At the r²SCAN level, monoclinic Ba$_{2}$SiTeS$_{3}$ (space group Cc, No. 9) shows an enthalpy of mixing ΔH$_{mix}$ from the Ama2 end members Ba$_{2}$SiS$_{4}$ and Ba$_{2}$SiTe$_{4}$ of -11.05 meV atom⁻¹.